Computed values

r2SCAN+rVV10 gives EtOH adsorbed on fluorinated rutile SnO2(110), with 4.7 terminal F and 4.7 bridging F per nm² (undissociated, 0.78 molecules/nm²) (remark: not checked against measurements; depends on the slab's thickness) an energy of adsorption, negative when adsorption is favorable of -0.96 eV. rev-vdW-DF2//r2SCAN+rVV10 gives atomic H adsorbed on fluorinated β-Ga2O3(010), with 2.9 terminal F and 8.7 bridging F per nm² (surface coverage 0.73 /nm²) (remark: not checked against measurements; a self-trapped state could be lower; the gap nearly closes, so it's sensitive to the cell and method; the surface is metastable, as it has a lower form) an energy of adsorption, negative when adsorption is favorable of -2.13 eV and an adsorption energy relative to ½ H2 of 0.30 eV. rev-vdW-DF2 predicts that Cu(111) slab with adsorbed atomic F (remark: this method missed its lab check) has an Ead (negative = bound) of -4.07 eV and an E_f (vs. HF(g), H2(g)) of -0.18 eV. RPBE-D3//r2SCAN+rVV10 gives dicobalt hexacarbonyl tert-butylacetylene adsorbed on amorphous HfO2 with 6.7 OH per nm² (undissociated, 0.42 molecules/nm²) (remark: not checked against measurements; one small patch, and a learned potential made the glass) an energy of adsorption, negative when adsorption is favorable of -1.08 eV. ωB97M-V//r2SCAN+rVV10 predicts that iPrOH adsorbed on amorphous Si2N2O with 1.7 NH2, 3.4 OH and 3.4 NH per nm² (undissociated, 0.85 molecules/nm²) (remark: not checked against measurements; one small patch, and a learned potential made the glass; the surface is metastable, as it has a lower form) has an energy of adsorption, negative when adsorption is favorable of -0.94 eV. RPBE-D3//r2SCAN+rVV10 gives aniline adsorbed on α-cristobalite SiO2(101) with 4.9 single silanols per nm² (coverage 0.61 per nm², intact) (remark: the same calculation in r2SCAN+rVV10 missed its lab check) an energy of adsorption, negative when adsorption is favorable of -0.78 eV. r2SCAN+rVV10 gives a freestanding WS2 monolayer with adsorbed BCl3 (undissociated, 0.72 molecules/nm²) (remark: not checked against measurements) an energy of adsorption, negative when adsorption is favorable of -0.36 eV. r2SCAN+rVV10 predicts that H2Se on a (2×2)-O overlayer at fcc hollows on Ir(111), θ_O = 1/4 ML (undissociated, 0.98 molecules/nm²) (remark: not checked against measurements) has an energy of adsorption, negative when adsorption is favorable of -1.55 eV. ωB97M-V//r2SCAN+rVV10 predicts that H2O adsorbed on fluorinated α-Al2O3(0001), with 15.3 bridging F per nm² (coverage 0.73 per nm², intact) (remark: not checked against measurements) has an energy of adsorption, negative when adsorption is favorable of -0.15 eV. rev-vdW-DF2//r2SCAN+rVV10 predicts that TiBr4 adsorbed on the (0001) face of β-Si3N4 carrying 6.0 × 10¹⁴ cm⁻² NH2 and 6.0 × 10¹⁴ cm⁻² NH (undissociated, 0.67 molecules/nm²) (remark: not checked against measurements) has an energy of adsorption, negative when adsorption is favorable of -0.68 eV. RPBE-D3//r2SCAN+rVV10 gives SiH4 adsorbed on bare 4H-SiC(11-20) (coverage 0.93 per nm², intact) (remark: the same calculation in r2SCAN+rVV10 missed its lab check; at best metastable, as a reacted form is lower in r2SCAN+rVV10) an energy of adsorption, negative when adsorption is favorable of -0.54 eV. r2SCAN+rVV10//rev-vdW-DF2 gives SiBrI3 bound to the silicon-terminated (10-11) face of hexagonal-phase MoSi2 (remark: the same calculation in rev-vdW-DF2 missed its lab check) an Ead (negative = bound) of -0.73 eV and a ΔEf [HBr(g)/SiH4(g)/HI(g)/H2(g) reference] of -3.57 eV. r2SCAN+rVV10 predicts that CO adsorbed on bare W(110) (coverage 0.88 per nm², intact) (remark: this method missed its lab check) has an energy of adsorption, negative when adsorption is favorable of -2.31 eV. optB88-vdW//rev-vdW-DF2 gives atomic I adsorbed on Si-terminated C49-TiSi2(021) (axes a < c < b) (remark: the same calculation in rev-vdW-DF2 missed its lab check) an Ead (negative = bound) of -2.77 eV and an E_f (vs. HI(g), H2(g)) of -1.69 eV. optB88-vdW//rev-vdW-DF2 predicts that CoI2/CoSi2(111) (Si-terminated) (remark: the same calculation in rev-vdW-DF2 missed its lab check) has an Ead (negative = bound) of -3.77 eV and a ΔEf (vs. Co(s), HI(g), H2(g)) of -2.90 eV. RPBE gives SiH4 adsorbed on bare Mo(110) (coverage 0.89 per nm², intact) (remark: the same calculation in r2SCAN+rVV10 missed its lab check; partly dissociated, with a bond stretched by over 18%; at best metastable, as a reacted form is lower in r2SCAN+rVV10) an energy of adsorption, negative when adsorption is favorable of -1.87 eV. HSE06-D3//r2SCAN+rVV10 predicts that SiMe3(NMe2) adsorbed on Si(100)-(2×1), with one Cl on each dimer atom (undissociated, 0.85 molecules/nm²) (remark: not checked against measurements) has an energy of adsorption, negative when adsorption is favorable of -0.49 eV. r2SCAN+rVV10//rev-vdW-DF2 predicts that Al(CH3CH(CH2)CH3)Br2 adsorbed on Al-terminated Al3Ti(110) (remark: the same calculation in rev-vdW-DF2 missed its lab check) has an Ead (negative = bound) of -2.07 eV and a formation energy relative to Al(s), HBr(g), CH4(g) and H2(g) of -1.44 eV. rev-vdW-DF2 predicts that NO adsorbed on Co(0001) (remark: this method missed its lab check) has an Ead (negative = bound) of -2.67 eV and a ΔEf (vs. NH3(g), H2O(g), H2(g)) of 1.54 eV. RPA@PBEsol//r2SCAN+rVV10 gives Hf(NMe2)4 adsorbed on Ru(0001), with a full layer of H in fcc hollows (undissociated, 0.99 molecules/nm²) (remark: not checked against measurements; partly dissociated, with a bond stretched by over 18%; a bond of the surface opens) an energy of adsorption, negative when adsorption is favorable of -1.36 eV. HSE06-D3//r2SCAN+rVV10 gives (3-aminopropyl)triethoxysilane adsorbed on bare α-MoO3(010) (undissociated, 0.77 molecules/nm²) (remark: not checked against measurements) an energy of adsorption, negative when adsorption is favorable of -0.78 eV. optB88-vdW//rev-vdW-DF2 predicts that cyclo-C(CH2)CHCHCHCH/Al3Sc(111) (Al/Sc termination) (remark: the same calculation in rev-vdW-DF2 missed its lab check) has an Ead (negative = bound) of -2.45 eV and an E_f (vs. CH4(g), H2(g)) of 5.32 eV. vdW-DF2 gives HfCp(NMe2)3 adsorbed on bare θ-TaN(0001), ending in Ta (coverage 1.12 per nm², intact) (remark: the same calculation in r2SCAN+rVV10 missed its lab check; the surface is metastable, as it has a lower form) an energy of adsorption, negative when adsorption is favorable of -1.57 eV. r2SCAN+rVV10 gives H2S adsorbed on chlorinated rutile TiO2(110), with 2.6 terminal Cl and 2.6 bridging Cl per nm² (coverage 0.87 per nm², intact) (remark: not checked against measurements; depends on the slab's thickness) an energy of adsorption, negative when adsorption is favorable of -0.92 eV.